With r2SCAN+rVV10, we obtain for In and Y co-doped wurtzite AlN (12.5% and 12.5% of cation sites, respectively) (cell and ions relaxed to zero stress, one Al₃₆In₆Y₆N₄₈ SQS cell, single ferroelectric domain) (remark: not checked against measurements) an e33 of 1.70 C/m2, an e31 of -0.70 C/m2, an e15 of -0.40 C/m2 and an e31,f of -1.38 C/m2.
Calculations on wurtzite GaN with Li on 12.5% of the cation sites and Si on 25% of the cation sites (stress-free, one quasi-random Ga30Si12Li6N48 cell, single domain) with HSE06 (remark: not checked against measurements) yield an e33 of 0.75 C/m2, an e31 of -0.36 C/m2, an e15 of -0.24 C/m2 and an e31,f of -0.54 C/m2.
With PBEsol, we obtain for polar o-Hf₀.₅Zr₀.₅O₂ with 6.25% of the cations replaced by Gd and 1.56% of the O sites left vacant as compensation ((001) layer strained biaxially by -1%, random alloy modelled by a single Hf₁₅Zr₁₅Gd₂O₆₃ SQS, no domain walls, long axis as 1 and polarization direction as 3, fluorite taken as the nonpolar reference) (remark: not checked against measurements) an e33 of -1.15 C/m2, an e31 of -0.89 C/m2, an e32 of -1.54 C/m2, an e15 of -0.08 C/m2 and an e24 of 0.77 C/m2.
Calculations on scandium-doped wurtzite GaN (16.7% of cation sites) with dopants only in alternate basal planes (single-domain configuration, supercell of Ga₄₀Sc₈N₄₈, σ_ij = 0 for all components) with LDA (remark: not checked against measurements) yield an e33 of 1.11 C/m2, an e31 of -0.47 C/m2, an e15 of -0.32 C/m2 and an e31,f of -0.87 C/m2.